First-principles data

With spin-polarised G0W0 from HSE06 (with r²SCAN+U's spin-orbit coupling added), we obtain for triclinic CuNi$_9$O$_{10}$ (No. 2) an onset of unoccupied d states measured from E$_C$ (G0W0+SOC, HSE06 starting point) of 0.00 eV.